Calculated properties

At the r2SCAN+rVV10 level, the ligand transfer F* + AlCl2(CH3) → Cl* + AlFCl(CH3), which hands Cl to a top Al atom (originally bonded to 2 O and 2 F) on fluorinated α-Al2O3(0001) with 10.2 F/nm² (surface unit cell of 1.37 nm²) (remark: the starting site has a lower form) shows a chlorine-aluminum distance in the transition-state geometry, for the bond that forms of 2.14 angstrom, an aluminum-fluorine distance in the transition-state geometry, for the bond that forms of 1.75 angstrom, a r(Al-Cl) at the TS, bond broken of 3.15 angstrom, a r(F-Al) at the TS, bond broken of 1.86 angstrom and a lower bound for the TS imaginary mode (magnitude) of 125 cm-1. According to r²SCAN, an In atom (neighbours O at 2.08, 2.10, 2.26, 2.30 and 2.61 Å; H at 1.83 Å; nearest metal In at 3.44 Å; 1.83 Å from the defect) at interstitial H (charge -1; as H on metal; nearest metals In at 1.8 Å, In at 1.9 Å, Zn at 3.0 Å, In at 3.2 Å and Ga at 3.2 Å) in amorphous In-Ga-Zn oxide (In:Ga:Zn = 3:2:1) (remark: such values missed their lab check, which had only other elements; a learned potential made the glass; usually not the lowest form at this charge; includes a lasting rearrangement of the glass) has a ¹¹⁵In nuclear quadrupole coupling constant (C_Q) of 199 MHz and a η_Q of 0.44. At the HSE06 level, oxygen-vacancy–sulfur complex near the interface of an amorphous Al2O3 film on amorphous InGaZnO4 (0.2 Å deep in a-InGaZnO4, measured from interface 1) (remark: one site in one model; shallow levels aren't counted; the passivant doesn't stay bonded at the defect; the defect moves or rebonds away from this site; includes a wider rearrangement of the stack; a more oxidized form may be more stable; its depth differs with its charge) shows a stable charge state at the VBM of amorphous InGaZnO4 of 6 e. According to HSE06 ΔSCF on r2SCAN+rVV10 geometries, a Si atom (in H8NSi3; bonded to 2 H and N, and to O of the surface) of reacted trisilylamine (split into H8NSi3 (on Ga and O) and H (on Ga)) on clean (010) surface of β-Ga2O3 (at a coverage of 0.73/nm²) (remark: not checked against measurements; the surface is metastable, as it has a lower form; other products may be lower) has a Si 2p3/2 core-electron binding energy shift (ΔCEBE) relative to Si attached to 3 H and N in an isolated SiH3(NSi2H6) molecule of 0.84 eV. According to RPBE//rev-vdW-DF2, the surface reaction SiBr2CH3_ads → CH3_ads + SiBr2_ads on Mo5Si3(110), Si termination (remark: not checked against measurements) has a reaction energy E_rxn, non-interacting separate adsorbates of -0.15 eV. According to dielectric-dependent r2SCAN hybrid on r2SCAN geometries, F on N's site at the threading edge (a-type) dislocation in gallium nitride (GaN) in No. 186 (Burgers vector 1/3⟨11-20⟩, line along [0001], glide plane (1-100), core structure: 5/7 ring, one defect per 10.4 Å of line) (remark: the same calculation in r2SCAN missed its lab check in Si) has an E_b to the dislocation, attraction positive, E_F − E_VBM = 51% of E_g, q = 0 at the core and +2 in the bulk of 2.85 eV. At the B3LYP-D4/C-PCM with no outer waters level, [TiO(C2H4NO2)2(OH)]- (solvent: water) (distorted octahedral, singlet, ligand bound by 2 amine N and 2 carboxyl O; ligand, in any protonation state: glycinate) shows a d_min(Ti–O_carboxyl) of 2.031 angstrom, a d_max(Ti–O_carboxyl) of 2.106 angstrom, a minimum Ti–N_amine distance of 2.218 angstrom, a maximum Ti–N_amine distance of 2.431 angstrom, a Ti–O(oxo) bond distance of 1.672 angstrom and a Ti–OH bond length of 1.899 angstrom. According to PBEsol on HSE06 geometries, a Ta substitutional on Hf in hafnium oxide (HfO2) in No. 29 (charge 0, spin 1/2, about C1 symmetry, nucleus: Hf with 7 O at 2.04 to 2.23 Å, 3.5 Å from the atom with the most spin) (remark: the electron may be partly the host's own) has a Voronoi spin population of the atom of 0.006 electrons. According to r²SCAN, P on Ge's site next to P on Si's site in zinc-blende SiGe in F-43m (an ordered alloy, charge +1, C3v symmetry) has a ⟨d(P–Si)⟩ over 3 neighbours for the defect's P nearest to Si (64-site supercell, one k-point) of 2.311 angstrom, a ⟨d(P–Ge)⟩ over 3 neighbours for the defect's P nearest to Ge (64-site supercell, one k-point) of 2.384 angstrom and a total spin moment m_spin of 1 Bohr magnetons. According to RPBE, a Ga dangling bond back-bonded to three N atoms near the Al2O3/Al0.25Ga0.75N(0001) interface (0.9 Å into the Al0.25Ga0.75N from interface 1, the Ga face, (0001), of Al0.25Ga0.75N against Al2O3, total charge 0, reaction: Ga-H → bare Ga + H on a nearby anion) (remark: one path at one site in one model; not checked against measurements) has a forward energy barrier of 2.27 eV, an energy of the transition state relative to the final state of 0.69 eV and a reaction energy ΔE_r (E_FS − E_IS) of 1.58 eV. At the HSE06 level, a Bi substitutional on Zr in monoclinic ZrO2 in No. 14 (charge 0, spin 1/2, about C1 symmetry, nucleus: O with 2 Zr at 2.07 to 2.09 Å and 1 Bi at 2.20 Å, 2.2 Å from the atom with the most spin) (remark: this charge is never the stable one) shows an integrated p spin density inside the atomic PAW sphere of 0.066 electrons. At the optB88-vdW on rev-vdW-DF2 geometries level, an ordered monolayer of the amine C18H39N (R-NH2 → RNH2*, R = octadecyl) on uncovered (110) surface of TiO2 with the rutile structure (packing density 2.61 molecules/nm², 1 per supercell) (remark: this kind of calculation missed its lab check; sensitive to the slab's thickness; such changes were mostly too negative) shows a Φ_coated − Φ_uncoated (step in E_vac at zero band bending) of -1.85 eV. At the HSE06 level, an O monovacancy paired with an Y substitutional on La in A-La2O3 (charge +1, spin 1/2, on the O site with 6 La at a mean 2.73 Å, about Cs symmetry, nucleus: Y with 6 O at 2.19 to 2.61 Å, part of the defect, 3.97 Å from the atom with the most spin) (remark: the isotropic part lacks core polarization) shows a ⁸⁹Y principal hyperfine coupling constant (smallest in magnitude) of -14.3 MHz, an intermediate-magnitude principal value of the ⁸⁹Y hyperfine tensor of -14.6 MHz and an yttrium-89 principal hyperfine coupling of greatest magnitude of -22.0 MHz. At the r2SCAN ΔSCF on r2SCAN+rVV10 geometries level, a surface O atom (bonded to H and 2 Zn; accepting an H bond from O; 0.1 Å above the adsorbate-free surface's top heavy atom) beside reacted iPrOH (split into C3H7O (on Zn) and H (on O)) on hydroxyl-terminated wurtzite ZnO(0001) with bridging OH at a surface density of 5.6 nm⁻² (at a coverage of 0.92/nm²) (remark: the slab has an unscreened polarization field; other products may be lower) shows an O 1s core-level shift from the substrate line (final-state part only) of 1.04 eV. According to r²SCAN, Pd on Ga's site in zinc-blende GaP in F-43m (in its lowest form at each charge) (remark: not checked against measurements) has a defect relaxation volume in charge state -2 at E_F = E_VBM of -0.6 Å³, a relaxation volume (charge state -2, electron reservoir at the CBM) of 5.5 Å³, a ∂E^f/∂ε_biax, (001) plane, tensile ε > 0, q = -2, E_F = VBM of 4 meV/%, a strain derivative of the defect formation energy for uniaxial stress along [110] (tensile strain positive), charge state -2, E_F at the VBM, minimum over defect orientations of -23 meV/% and a max ∂E_form/∂ε for [110] uniaxial stress, tension positive, maximum taken over orientations, charge state q = -2, ε_F = VBM of 26 meV/%. At the HSE06-D3(BJ) level, the band of the symmetric Hf-Cl stretch of Cl bonded to Hf (one mode per cell) at the reacting site after the step O-H* + HfCl4 → O-HfCl3* + HCl on β-Si3N4(0001) with OH and NH coverages of 6.0 and 6.0 nm⁻² (1.5 nm² supercell) (remark: the product may have lower forms) shows a mean bond distance of the stretching bonds of 2.320 angstrom. According to G₀W₀@r2SCAN + r2SCAN relaxation energies, a Cu interstitial in rutile GeO2 in No. 136 (remark: a lower state may be missing; less sure for a partly filled d or f shell; an unsure finite-size correction; the host's gap may be too narrow; a doubtful quasiparticle; not converged with the cell's size; not checked against measurements) has an ε(2+/3+) − E_v of 0.27 eV. At the LAK on r2SCAN geometries level, a Ga atom (bonded to 5 O at 1.84 to 2.00 Å) in amorphous indium gallium zinc oxide with an atomic ratio of In:Ga:Zn = 1:2:1 (defect-free, melt-quenched sample 8) (remark: such values missed their lab check; a learned potential made the glass) shows a ⁷¹Ga quadrupole coupling constant (C_Q) of -8.6 MHz. According to r²SCAN, an O vacancy with one H inside, in amorphous InTaO (cation ratio In:Ta = 5:1) (remark: a learned potential made the glass; not checked against measurements; in r2SCAN it would probably ionise first at some sites) has a SD over sites of the lowest one-hop barrier, H moving among the metal atoms, q = +1 of 0.50 eV and a SD over sites of the lowest one-hop barrier from H on a metal to a hydroxyl, charge state +1 of 0.21 eV. According to ωB97X-D3(BJ), the protonolysis reaction ScCl3(g) + CH3CH2OH(g) → Sc(CH3CH2O)Cl2(g) + HCl(g) has a new Sc–O bond length in the first product of 1.82 angstrom, a Mayer's bond order for the new scandium-oxygen bond in the first-listed product of 1.04, a Hirshfeld partial charge on the Sc atom of the first product of 0.73 e, an interatomic distance R(H-Cl) of the newly created bond in the second product of 1.28 angstrom and a H-Cl Mayer BO (bond formed, product 2) of 0.99. At the PBEsol level, a kink in the B step (close-packed, with a triangular microfacet) on the (111) surface of Rh in Fm-3m (unreconstructed, from the vicinal (17 19 9) surface with kinks 12.0 Å apart and terraces 7.7 Å wide, for the Rh atom with 8 neighbours within 3.20 Å) shows a displacement Δz from the ideal bulk site along the outward normal of the vicinal surface of -0.09 angstrom, an average bond length change relative to bulk of -1.3 % and an occupied d-band center relative to the Fermi level of -2.48 eV. At the ωB97M-V//ωB97X-D3(BJ) level, the gas-phase dissociative ionization e⁻ + SiF(NMe2)2 → SiF(NMe2) + NMe2⁺ (rearranged) + 2 e⁻ (remark: not checked against measurements) shows a thermochemical threshold at 0 K of 7.48 eV. According to RPBE//r2SCAN+rVV10, the etch step (*AsF)(*F)2InF → the surface without it + InF3(g) (InF3 leaving; once the site has reacted with 3 F2) on InAs (110) surface, no adsorbates (surface unit cell of 1.57 nm²) (remark: not checked against measurements; it's only for a move to another site) has a ΔE_rxn (to adsorbed products) of -0.01 eV. According to ωB97X-D3(BJ), the reactant complex of the gas-phase ligand exchange NiCl2 + SiH3N(CH3)2 → Ni(N(CH3)2)Cl + SiH3Cl (triplet electronic state) has a relative entropy at 298 K and 1 bar (vs. separated reactants) of -161.2 J/(mol K), a Hirshfeld charge of the first reactant fragment of -0.23 e and a summed atomic spin populations Σρ_spin of the reactant 1 fragment of 1.90. According to r2SCAN with semicore states, an O atom (bonded to 3 In at 2.06 to 2.20 Å) in amorphous indium gallium zinc oxide with an atomic ratio of In:Ga:Zn = 4:1:1 (defect-free, melt-quenched sample 5) (remark: such values missed their lab check; a learned potential made the glass) has an oxygen-17 quadrupolar coupling C_Q of 5.00 MHz. At the optB88-vdW//rev-vdW-DF2 level, SiH3CH3 adsorbate on Ni/Si-terminated NiSi(111) with a preadsorbed iPr-dad density of 0.6 nm⁻² (1.54 nm² cell, iPr-dad: 1,4-diisopropyl-1,4-diazabutadiene) (remark: the same calculation in rev-vdW-DF2 missed its lab check on clean surfaces; an adsorbed state may be short-lived; the clean surface's cell may differ in width) shows a ΔΔE_ads vs. clean surface (positive = weaker binding) of -0.04 eV. At the PBEsol on HSE06 geometries level, interstitial H (charge +1; 4.1 Å into the amorphous ZrO2 from the interface; nearest its centre are H at 0.0 Å, O at 1.0 Å and O at 2.3 Å) in a stack of amorphous ZrO2 on amorphous Al2O3 (remark: atoms' shifts narrowly missed their lab check; one small model of the interface) shows a change in O 1s binding energy on introducing the defect (initial-state model, single atom, higher in value of 2 kinds of site 3.4 Å from the defect centre) of 0.13 eV, an O 1s ΔBE due to the defect (initial state, single atom, r = 3.5 Å from the defect centre) of 0.20 eV and a Zr 3d ΔBE due to the defect (initial state, single atom, r = 3.6 Å from the defect centre) of 0.12 eV. According to r2SCAN+rVV10//rev-vdW-DF2, H transfer from adsorbed CHOH to the Si/Ti-terminated C54-TiSi2(131) surface (unit cell with a < b < c) to give COH* and H* (remark: the same calculation in rev-vdW-DF2 missed its lab check) has a barrier height from the adsorbed reactant to the transition state of 0.95 eV. According to PBEsol on r2SCAN geometries, an excess Mo atom in non-crystalline GeSe (averaged over cells with only the lowest-energy site of each counted) (remark: not checked against measurements; a learned potential made the glass) has an ε(1+/2+) − E_v of 0.32 eV and an ε(0/1+) − E_v of 0.41 eV. According to PBEsol on HSE06 geometries, Li on Al's site next to Li on Al's site in wurtzite AlN in P63mc (charge -1, spin 1/2, about C1 symmetry) (remark: the ground state is unsure) has an integrated spin density summed over all Al sites of 0.06 electrons, an integrated spin density summed over all Li sites of 0.06 electrons and an integrated spin density summed over all N sites of 0.88 electrons. According to r2SCAN+rVV10, a surface Mg atom (bonded to 5 O, and to Cl of the adsorbate; level with the adsorbate-free surface's top heavy atom) beside the adsorbed product of the step Si2Cl6 → SiCl3* + SiCl3* (SiCl3 = trichlorosilyl) on bare MgO(100) (coverage 0.71 per nm²) (remark: the product may have lower forms) has a min. Mg-O bond distance of 1.98 angstrom, a maximum Mg–O bond length of 2.26 angstrom and a magnesium–chlorine bond distance to the adsorbate of 2.68 angstrom. According to r2SCAN with semicore states, an O atom (bonded to 4 In at 2.09 to 2.30 Å) (the lower in coupling of 2 such) in amorphous indium gallium zinc oxide with an atomic ratio of In:Ga:Zn = 10:1:1 (defect-free, melt-quenched sample 6) (remark: such values missed their lab check; a learned potential made the glass) has an oxygen-17 quadrupolar coupling C_Q of 1.86 MHz.